{"formula": "Mn at the (10-13)[1-210] symmetric tilt grain boundary in hcp Ru", "case": "substituting on the most open Ru site, one solute atom per 0.67 nm²", "xc": "r2SCAN meta-GGA", "remark": "this method missed its lab check", "segregation energy from substitutional solution in bulk ruthenium (negative when the solute is bound) [eV]": -0.25}